When Lu3Cu3SeS5 (space group P31m) is calculated with PET-OMat-S (machine-learned potential), the G_VRH is 35.85 GPa, the VRH Young's modulus is 93.24 GPa, the c11 is 137.3 GPa, the c12 is 50.36 GPa, the c13 is 48.07 GPa and the c33 is 133.6 GPa. We ran PET-OMat-S (machine-learned potential) on Cu3AuZn (space group C2/c) and found that its G_VRH is 27.67 GPa, its VRH Young's modulus is 77.54 GPa, its polycrystalline Poisson's ratio ν (Hill average) is 0.401, its polycrystalline longitudinal elastic wave velocity vl is 3.889 km s⁻¹, its shear sound speed (polycrystalline) is 1.580 km s⁻¹ and its ΘD (elastic) is 223.3 K. We ran rVV10 on Sn3HfSSe7 (space group #8) and found that its G_VRH is 15.57 GPa, its VRH Young's modulus is 40.19 GPa and its polycrystalline Poisson's ratio ν (Hill average) is 0.290. We ran PET-MAD-S 1.6 (machine-learned potential) on Ta5Au (space group #12) and found that its G_VRH is 44.41 GPa, its VRH Young's modulus is 122.4 GPa, its polycrystalline Poisson's ratio ν (Hill average) is 0.378, its polycrystalline longitudinal elastic wave velocity vl is 3.636 km s⁻¹, its shear sound speed (polycrystalline) is 1.612 km s⁻¹ and its ΘD (elastic) is 207.3 K. When L12 Ni3Sn (space group Pm-3m) is calculated with SevenNet-l3i5 (machine-learned potential), the G_VRH is 59.21 GPa, the VRH Young's modulus is 158.4 GPa, the c11 is 218.0 GPa, the c12 is 134.8 GPa, the c44 is 75.01 GPa and the polycrystalline Poisson's ratio ν (Hill average) is 0.338. We ran PET-OMat-S (machine-learned potential) on Al4B3N6P (space group #160) and found that its G_VRH is 90.25 GPa, its VRH Young's modulus is 236.1 GPa, its c11 is 310.7 GPa, its c12 is 186.6 GPa, its c13 is 76.64 GPa and its c33 is 560.4 GPa. When NbRu7 (space group #225) is calculated with GFN1-xTB (tight binding), the G_VRH is 142.5 GPa, the VRH Young's modulus is 349.5 GPa, the c11 is 332.9 GPa, the c12 is 152.9 GPa, the c44 is 193.9 GPa and the polycrystalline Poisson's ratio ν (Hill average) is 0.226. We ran PBEsol on BiInO3 (bismuth indate) (space group #62) and found that its G_VRH is 56.15 GPa, its VRH Young's modulus is 149.5 GPa, its polycrystalline Poisson's ratio ν (Hill average) is 0.331, its polycrystalline longitudinal elastic wave velocity vl is 4.959 km s⁻¹ and its shear sound speed (polycrystalline) is 2.493 km s⁻¹. We ran WC on CdZrN2 (space group #141) and found that its G_VRH is 88.19 GPa, its VRH Young's modulus is 229.0 GPa, its c11 is 339.1 GPa, its c12 is 169.2 GPa and its c13 is 132.8 GPa. When TiRh5Ni2 (space group #139) is calculated with PET-OMat-S (machine-learned potential), the G_VRH is 111.7 GPa, the VRH Young's modulus is 285.4 GPa, the c11 is 317.5 GPa, the c12 is 160.2 GPa, the c13 is 166.8 GPa and the c33 is 300.7 GPa. We ran Stillinger-Weber (force field) on Cd5Hg3S7Te (space group #8) and found that its G_VRH is 31.21 GPa, its VRH Young's modulus is 79.92 GPa, its polycrystalline Poisson's ratio ν (Hill average) is 0.281, its polycrystalline longitudinal elastic wave velocity vl is 4.107 km s⁻¹, its shear sound speed (polycrystalline) is 2.268 km s⁻¹ and its ΘD (elastic) is 254.2 K. We ran MACE-MPA-0 (machine-learned potential) on AgAu3Bi4O8 (space group #44) and found that its G_VRH is 16.25 GPa, its VRH Young's modulus is 43.94 GPa, its polycrystalline Poisson's ratio ν (Hill average) is 0.352, its polycrystalline longitudinal elastic wave velocity vl is 2.767 km s⁻¹, its shear sound speed (polycrystalline) is 1.322 km s⁻¹ and its ΘD (elastic) is 167.2 K. When CsRb2TcO4 (space group I-42m) is calculated with PBEsol, the G_VRH is 10.17 GPa, the VRH Young's modulus is 27.39 GPa, the c11 is 69.49 GPa, the c12 is 24.64 GPa, the c13 is 21.65 GPa and the c33 is 27.01 GPa. When Co3Pd2Fe3 (space group #156) is calculated with MACE-MPA-0 (machine-learned potential), the G_VRH is 48.18 GPa, the VRH Young's modulus is 131.0 GPa, the c11 is 229.5 GPa, the c12 is 143.0 GPa, the c13 is 95.54 GPa and the c33 is 270.2 GPa. When Ta6MoW4Ir (space group #44) is calculated with SevenNet-l3i5 (machine-learned potential), the G_VRH is 56.30 GPa, the VRH Young's modulus is 157.4 GPa, the polycrystalline Poisson's ratio ν (Hill average) is 0.398, the polycrystalline longitudinal elastic wave velocity vl is 4.386 km s⁻¹, the shear sound speed (polycrystalline) is 1.807 km s⁻¹ and the ΘD (elastic) is 237.1 K. When CoPt2Pd2 (space group #139) is calculated with SevenNet-l3i5 (machine-learned potential), the G_VRH is 67.46 GPa, the VRH Young's modulus is 182.9 GPa, the c11 is 351.1 GPa, the c12 is 132.1 GPa, the c13 is 182.2 GPa and the c33 is 227.6 GPa. When TiNb3Co7Ag (space group #160) is calculated with PET-OMat-S (machine-learned potential), the G_VRH is 94.48 GPa, the VRH Young's modulus is 240.9 GPa, the c11 is 327.4 GPa, the c12 is 125.0 GPa, the c13 is 107.6 GPa and the c33 is 276.7 GPa. We ran PET-OMat-S (machine-learned potential) on ReMoPAs3 (space group Cm) and found that its G_VRH is 64.93 GPa, its VRH Young's modulus is 168.4 GPa, its polycrystalline Poisson's ratio ν (Hill average) is 0.297, its polycrystalline longitudinal elastic wave velocity vl is 4.978 km s⁻¹, its shear sound speed (polycrystalline) is 2.674 km s⁻¹ and its ΘD (elastic) is 349.9 K. We ran PET-OMAD-S+D3(BJ) (machine-learned potential) on Be2CdSe3 (space group Cc) and found that its G_VRH is 33.93 GPa, its VRH Young's modulus is 87.61 GPa, its polycrystalline Poisson's ratio ν (Hill average) is 0.291, its polycrystalline longitudinal elastic wave velocity vl is 4.681 km s⁻¹, its shear sound speed (polycrystalline) is 2.541 km s⁻¹ and its ΘD (elastic) is 314.4 K. We ran r²SCAN on CsRbPdC2 (space group #156) and found that its G_VRH is 12.65 GPa, its VRH Young's modulus is 33.61 GPa, its c11 is 33.80 GPa, its c12 is 18.23 GPa and its c13 is 10.94 GPa. We ran PET-OMat-S+D3(BJ) (machine-learned potential) on OsO4 (osmium tetraoxide) (space group #121) and found that its G_VRH is 8.08 GPa, its VRH Young's modulus is 19.53 GPa, its c11 is 25.02 GPa, its c12 is -1.19 GPa, its c13 is 7.91 GPa and its c33 is 22.22 GPa. When AgCa2AlTe4 (space group #121) is calculated with MACE-MPA-0 (machine-learned potential), the G_VRH is 6.86 GPa, the VRH Young's modulus is 19.23 GPa, the c11 is 43.89 GPa, the c12 is 29.59 GPa, the c13 is 29.18 GPa and the c33 is 32.72 GPa. When CrMn2Pd (space group #225) is calculated with PET-OMat-S (machine-learned potential) (remark: doubtful: the cell is unstable against strain in DFT), the G_VRH is 25.74 GPa, the VRH Young's modulus is 72.42 GPa, the c11 is 140.7 GPa, the c12 is 124.2 GPa, the c44 is 52.53 GPa and the polycrystalline Poisson's ratio ν (Hill average) is 0.407. We ran EAM (force field) on W2CoAl3 (space group R-3m) (remark: doubtful: it relaxed to a cell whose proportions differ from the given one's by over 8%) and found that its G_VRH is 60.92 GPa, its VRH Young's modulus is 164.3 GPa, its c11 is 255.3 GPa, its c12 is 139.9 GPa, its c13 is 138.7 GPa and its c33 is 287.9 GPa.